* amorphous indium gallium zinc oxide with an atomic ratio of In:Ga:Zn = 1:3:2, O atom (bonded to 1 In, 1 Ga and 1 Zn; 2.67 Å from the defect) at an O vacancy holding one H (charge -1; as H on metal; the missing O was bonded to 2 Ga and 1 Zn; nearest metals Ga at 1.5 Å, Ga at 1.7 Å, Zn at 2.3 Å, Ga at 3.2 Å and Ga at 3.3 Å): r2SCAN (remark: such values missed their lab check; a learned potential made the glass; metals trap two of the electrons, and in HSE06 such forms are almost never as stable as charge +1) quadrupole coupling C_Q of ¹⁷O 6.00 MHz, field-gradient asymmetry η 0.39
* diamond cubic Si (space group Fd-3m), In on Si's site next to Zn on Si's site, in its lowest form at each charge: r2SCAN transition level above valence band (0/-1) 0.14 eV, pressure coefficient of the transition level's height above the valence band (0/-1) 0 meV/GPa, pressure coefficient of the transition level's depth below the conduction band (0/-1) -17 meV/GPa
* distorted, bare (100) slab of cubic TaN, Hf atom (bonded to 4 N, and to N of the surface) of intact adsorbed Hf(NMe2)4, adsorption density 0.65 nm⁻²: RPBE ΔSCF on r²SCAN+rVV10 geometries (remark: its lab check passed, but had no case like this; the thin slab distorts; the surface is metastable, as it has a lower form; the slab is probably too thin, so it may be 0.4 eV off; its calibration, in a metal, may not carry over; less sure for a transition metal in a compound) core-level Hf 4f7/2 binding energy (from the Fermi level, calibrated to one measured line) 15.77 eV
* TeO(C3H2O4)(OH)4²⁻ (aq), octahedral, singlet, ligand bound by 1 carboxyl O; ligand, in any protonation state: malonate: B3LYP-D4/C-PCM with no outer waters bond length from Te to the ligand's carboxyl O 2.152 Å, bond length from Te to oxo 1.846 Å, shortest bond length from Te to hydroxide 1.969 Å, longest bond length from Te to hydroxide 2.006 Å
* Ga_Si near the Si3N4/Al0.25Ga0.75N polar-face interfaces, 4.0 Å on the a-Si3N4 side of interface 1, Al0.25Ga0.75N(0001) metal face, site bonded to 4 N atoms: HISS (remark: one site in one model; shallow levels aren't counted; its rebonding leaves an atom further out short of a bond) stable charge with the Fermi level at the VBM of Al0.25Ga0.75N 1 e, stable charge with the Fermi level at the CBM of Al0.25Ga0.75N -1 e
* the reaction Si2H6* → 2 SiH3* on Mo(110) precovered with 2.3 (Cp) per nm², 1.75 nm² cell: harmonic transition-state theory on r²SCAN+rVV10//rev-vdW-DF2 (remark: the same calculation in rev-vdW-DF2 missed its lab check on clean surfaces' barriers; an adsorbed state may be short-lived; it may split as it lands; the path may rise further; only an estimate, as no saddle converged) log10 of the forward rate constant in s⁻¹ (200 °C) 13.0, log10 of the forward rate constant in s⁻¹ (300 °C) 12.8, log10 of the forward rate constant in s⁻¹ (400 °C) 12.7
* W/Pt(111) (single adatom, 3% biaxial compression): transition-state theory on PBEsol (remark: not checked against measurements; the prefactor is assumed, and may be tenfold off) rate per path of hopping in the easiest direction (25 °C) 1.7e+10 s⁻¹, rate per path of hopping in the easiest direction (100 °C) 6.9e+10 s⁻¹, rate per path of hopping in the easiest direction (250 °C) 3.7e+11 s⁻¹
* interstitial H near the Al2O3/In0.5Ga0.5As(110) interface, 0.1 Å into the In0.5Ga0.5As from interface 2, the lower (110) face of In0.5Ga0.5As against Al2O3, bonded to 1 As at charge +1, bonded to 1 Ga at charge -1: TASK (remark: one site in one model; one charge is only metastable; its depth differs with its charge; the same calculation in HSE06 missed its lab check) transition level above valence band of In0.5Ga0.5As (+1/0) 1.10 eV
* zinc-blende GaAs (space group F-43m), Ga on As's site next to Ga on As's site, charge -2, atom: As with 4 Ga at 2.40 to 2.46 Å, 3.9 Å from the defect: r2SCAN Bader charge of As (ground state) -0.68 e, change in the Bader charge of As (from the perfect crystal) -0.01 e
* lone Mo adatom at a square-microfaceted A step on Au(111): PBEsol (remark: the same calculation in r2SCAN+rVV10 missed its lab check on metal adatoms; the adatom is metastable, as it's lower once it enters or rearranges the surface) adsorption energy at the step's foot, from the free atom (negative if bound) -4.038 eV
* reaction CH3* → CH2* + H* on Si-terminated CoSi2(111) precovered with 5.4 CH3 per nm², slab cell with a surface area of 1.12 nm²: harmonic transition-state theory on rev-vdW-DF2 (remark: this method missed its lab check on clean surfaces' barriers; the surface itself rearranges; the layer rearranges into a lower form than its reference; counts from the reactant's rearranged layer) log10 of the forward rate constant in s⁻¹ (200 °C) 2.7, log10 of the forward rate constant in s⁻¹ (300 °C) 4.5, log10 of the forward rate constant in s⁻¹ (400 °C) 5.7
* (101) surface of α-cristobalite SiO2 with 4.9 Q³ silanols/nm², band of the O-H stretch of weakly hydrogen-bonded OH bonded to Si (2 modes per cell) at the reacting site before the step O-HfCl3* + HCOOH → O-HfCl2(O2CH)* + HCl (earlier: HfCl4 binds at O-H and loses Cl as HCl), 1.6 nm² per periodic cell: PBEsol (remark: not checked against measurements) infrared intensity (per cell, field normal to the surface) 140 km/mol
* a-InZnO (In:Zn = 1:1), In atom (bonded to 5 O at 2.07 to 2.42 Å), defect-free, melt-quenched sample 7: r²SCAN with semicore states (remark: such values missed their lab check, which had only other elements; a learned potential made the glass) quadrupole coupling C_Q of ¹¹⁵In -201 MHz
* AlH(CH3)2 adsorbed on Al-terminated RuAl(100) precovered with 2.5 Me-amd per nm², 1.61 nm² cell, Me-amd: N,N'-dimethylacetamidinate: rev-vdW-DF2 (remark: this method missed its lab check on clean surfaces) adsorption energy (negative if bound) -1.72 eV
* RhSi (space group #62), point defect Na_Rh, rich limits from the elemental reference phases or the onset of spontaneous vacancy formation, neglecting secondary compound phases: r2SCAN (remark: not checked against measurements) solution energy (Rh-rich, Na from bulk Na) 3.65 eV, solution energy (Si-rich, Na from bulk Na) 1.96 eV
* dissociation of Ir(CH2CHCH2)3* into Ir(CH2CHCH2)2* and CH2CHCH2* on the Ir(111) surface precovered with CH2CHCH2 at 3.1 nm⁻², slab cell with a surface area of 1.61 nm²: harmonic transition-state theory on r²SCAN+rVV10//rev-vdW-DF2 (remark: the same calculation in rev-vdW-DF2 missed its lab check on clean surfaces' barriers; any barrier to entering the layer is left out; may be too fast, as any rise to the separated fragments isn't counted) log10 of the reaction probability per collision from the gas (300 °C, if the layer doesn't block it) -0.1